DFT results

At the PBE level, TaNbRu2 [#123] (remark: without LO-TO splitting) shows a highest optical phonon frequency at Γ of 199 cm^-1.
According to PET-OMAD-S (machine-learned potential), IrNiGeSi [Pmc21] has an atomic volume of 13.7 A^3/atom.
According to PBE+D3(BJ), Ga4Se3S [#160] has a theoretical bandgap of 0.92 eV.
According to PET-MAD-S 1.6 (machine-learned potential), Y4GaN5 [#160] has a Voigt–Reuss–Hill shear modulus of 34.89 GPa, a VRH Young's modulus of 95.32 GPa, a single-crystal elastic constant C11 of 174.0 GPa, a single-crystal elastic constant C12 of 93.36 GPa, a single-crystal elastic constant C13 of 79.63 GPa and a single-crystal elastic constant C33 of 216.5 GPa.
At the PBE+D3(BJ) level, Bi2OSCl2 [#115] shows a theoretical direct gap E_g,dir of 1.615 eV.
According to PBE, Pd2Ge [#194] has an atomic volume of 15.3 A^3/atom.
At the PET-MAD-S 1.6 (machine-learned potential) level, Pd2SiGe [#4] (-3% uniaxial strain along [010]) shows an atomic volume of 15.4 A^3/atom.
At the PET-OMAD-S (machine-learned potential) level, In3Al5N8 [P3m1] shows an atomic volume of 12.3 A^3/atom.